Computed values

Sr2Au2SbAs in P-6m2, no. 187 by r²SCAN+rVV10 -> unscreened free-carrier plasma energy ħω_p 1.51 eV, minimum unscreened plasma energy over polarizations 0.33 eV, lowest plasmon excitation energy 12.29 eV, percentage of solar radiation absorbed by an opaque slab 58 %, fraction of daylight transmitted by a 10-nm-thick film 21 %, spectral width of the indefinite-permittivity range 0.00 eV
Ag6S2F in C2/m, no. 12 by r2SCAN meta-GGA -> unscreened free-carrier plasma energy ħω_p 2.19 eV, minimum unscreened plasma energy over polarizations 0.95 eV, percentage of solar radiation absorbed by an opaque slab 67 %, fraction of daylight transmitted by a 10-nm-thick film 45 %, spectral width of the indefinite-permittivity range 0.38 eV, interband ε_2 averaged over 800–2500 nm 4.1
TmNi3Ga2 in P6/mmm by r2SCAN meta-GGA -> unscreened free-carrier plasma energy ħω_p 4.20 eV, minimum unscreened plasma energy over polarizations 2.20 eV, lowest plasmon excitation energy 15.21 eV, plasmonic FOM (−Re ε/Im ε) at 633 nm 0.36, percentage of solar radiation absorbed by an opaque slab 39 %, fraction of daylight transmitted by a 10-nm-thick film 30 %
Ni2Bi3Te in C2/m, no. 12 by r2SCAN meta-GGA -> unscreened free-carrier plasma energy ħω_p 3.28 eV, minimum unscreened plasma energy over polarizations 2.27 eV, lowest plasmon excitation energy 16.48 eV, plasmonic FOM (−Re ε/Im ε) at 633 nm 0.04, percentage of solar radiation absorbed by an opaque slab 40 %, fraction of daylight transmitted by a 10-nm-thick film 20 %
Ag8Ga2Sn in Imm2, no. 44 by r2SCAN meta-GGA -> unscreened free-carrier plasma energy ħω_p 5.88 eV, minimum unscreened plasma energy over polarizations 5.01 eV, lowest plasmon excitation energy 10.42 eV, plasmonic FOM (−Re ε/Im ε) at 633 nm 0.97, percentage of solar radiation absorbed by an opaque slab 25 %, fraction of daylight transmitted by a 10-nm-thick film 30 %
TaPd15Sn4 in P4/mmm, no. 123 by r2SCAN meta-GGA -> unscreened free-carrier plasma energy ħω_p 1.99 eV, minimum unscreened plasma energy over polarizations 1.35 eV, plasmonic FOM (−Re ε/Im ε) at 633 nm 0.24, percentage of solar radiation absorbed by an opaque slab 37 %, fraction of daylight transmitted by a 10-nm-thick film 15 %, spectral width of the indefinite-permittivity range 0.00 eV
Y2C2Te in C2/c, no. 15 by r2SCAN meta-GGA -> unscreened free-carrier plasma energy ħω_p 1.79 eV, minimum unscreened plasma energy over polarizations 1.06 eV, lowest plasmon excitation energy 15.46 eV, percentage of solar radiation absorbed by an opaque slab 58 %, fraction of daylight transmitted by a 10-nm-thick film 60 %, spectral width of the indefinite-permittivity range 0.83 eV
Mg3AgIn12 in P4/mmm, no. 123 by r2SCAN meta-GGA -> unscreened free-carrier plasma energy ħω_p 8.29 eV, minimum unscreened plasma energy over polarizations 8.06 eV, lowest plasmon excitation energy 11.28 eV, plasmonic FOM (−Re ε/Im ε) at 633 nm 2.4, percentage of solar radiation absorbed by an opaque slab 11 %, fraction of daylight transmitted by a 10-nm-thick film 15 %
C20H20F6O4PS8 in P-1 by r²SCAN+rVV10 -> unscreened free-carrier plasma energy ħω_p 0.79 eV, minimum unscreened plasma energy over polarizations 0.00 eV, lowest plasmon excitation energy 0.77 eV, onset of interband transitions 8.75 eV, transparency bandwidth above the plasmon resonance 7.98 eV, percentage of solar radiation absorbed by an opaque slab 87 %
LaPd2Sn2 in P4/nmm, no. 129 by r2SCAN meta-GGA -> unscreened free-carrier plasma energy ħω_p 4.70 eV, minimum unscreened plasma energy over polarizations 3.80 eV, lowest plasmon excitation energy 12.29 eV, plasmonic FOM (−Re ε/Im ε) at 633 nm 0.48, percentage of solar radiation absorbed by an opaque slab 42 %, fraction of daylight transmitted by a 10-nm-thick film 42 %
NiRh2Se2 in Ibam, no. 72 by r2SCAN meta-GGA -> unscreened free-carrier plasma energy ħω_p 2.54 eV, minimum unscreened plasma energy over polarizations 2.02 eV, lowest plasmon excitation energy 21.18 eV, plasmonic FOM (−Re ε/Im ε) at 633 nm 0.12, percentage of solar radiation absorbed by an opaque slab 39 %, fraction of daylight transmitted by a 10-nm-thick film 18 %
LiRh3Cd4 in I4/mmm, no. 139 by r2SCAN meta-GGA -> unscreened free-carrier plasma energy ħω_p 4.86 eV, minimum unscreened plasma energy over polarizations 4.56 eV, lowest plasmon excitation energy 10.83 eV, plasmonic FOM (−Re ε/Im ε) at 633 nm 0.50, percentage of solar radiation absorbed by an opaque slab 40 %, fraction of daylight transmitted by a 10-nm-thick film 35 %